Simulation summary

- BeB2O4 (space group I-42d): HSE calculated band gap 9.62 eV
- CsCuMnF6 (space group C2/c): a test of r²SCAN's magnetic order (no splitting calculated) mean altermagnetic splitting in HSE06 0.000 eV
- Ca3C3Cl2 (space group C2/m): DD-RSH-CAM calculated excess of the least direct gap over the band gap by DD-RSH-CAM 0.30 eV
- TiVF8 (space group P4/mmm), element: V: PBEsol+U+V (U and V by linear response) largest moment of an atom by PBEsol+U+V 0.75 μB
- CuNiF6 (space group R-3): GGA-PBE magnetic moment 0.12 μB per atom
- LaMg6Zn3 (space group P6/mmm), no spin: r²SCAN calculated band gap 0.00 eV
- Sr3Pb3Fe2O12 (space group R3): r²SCAN+U largest atomic moment 3.89 μB, magnetisation 0.00 T, lead of parallel spins over the best other order -49 meV per magnetic atom
- RbCu2TaTe4 (space group Ama2): r²SCAN+rVV10 calculated band gap 1.35 eV
- AlOF (aluminum oxyfluoride) (space group Pnma): HSE calculated band gap 7.28 eV
- MgCrSi2O6 (space group C2/c): r²SCAN+U+rVV10 volume 10.4 Å³ per atom
- Na2VS2F (space group P-3m1): r²SCAN formation energy -1.85 eV per atom
- ReIrB2 (space group P-6m2): r²SCAN density 15.74 g/cm³, cohesive energy 7.02 eV/atom, states at Fermi level 0.37 per eV per atom